| Formula | Symmetry | Case | Theory | Result | observed |
|---|---|---|---|---|---|
| α-Si3N4 | - | ε_biax = +1.6% in the (10-10) plane | DFT (PBE) | electron effective mass 0.41 m_e | Si3N4 (amorphous): electron mass 0.5 m_e (film, approximate value) |
| MnS | P63/mmc, No. 194 | uniaxial [11-20] strain of -2.4% | DFT (PBE) | magnetic moment 0.00 μB per atom | - |
| Cd3HgS3Se | Pm, No. 6 | - | DFT (PBEsol) | cell volume per atom 25.8 Å^3/atom | - |
| Ba2LaNbS6 | C2/m, No. 12 | ε_biax = +0.8% in the (001) plane | WC | computed bandgap energy 0.62 eV | - |
| CsCl-type CsBr | - | - | DFT (PBE) | Voigt–Reuss–Hill shear modulus 8.72 GPa; Young's modulus E in the Hill approximation 22.48 GPa; single-crystal elastic constant C11 33.51 GPa; single-crystal elastic constant C12 9.86 GPa; single-crystal elastic constant C44 7.10 GPa | shear modulus 8.8 GPa (cubic, polycrystal, 293 K), Young's modulus 22.39 GPa (CsCl structure, polycrystal, 298 K, Voigt-Reuss-Hill average of single-crystal constants, from single-crystal elastic constants), C11 30 GPa (single crystal, 298 K, adiabatic), C12 8.4 GPa (CsCl structure, single crystal, 298 K, adiabatic, ultrasonic), C44 7.56 GPa (single crystal, 300 K) |
| GeBi2SeTe3 | - | sheet | DFT (PBEsol) | avg. NN distance rNN 2.969 Å; geometric thickness (center to center of the outermost atoms) 10.85 Å; a-axis lattice constant 4.207 Å; average distance from the Bi site to its 6 nearest neighbors 3.047 Å | - |
| Si5GeP8 | Cc | - | DFT (PBE) | density 2.619 g cm⁻³; avg. NN distance rNN 2.260 Å; a-axis lattice constant 9.739 Å; unit-cell edge length b 16.93 Å; unit cell dimension c 7.092 Å; angle between the a and c axes of the conventional cell 90.59 ° | - |
| Hf2NbGeO8 | C2/m, No. 12 | - | DFT (PBE) | formation enthalpy -2.59 eV/atom | - |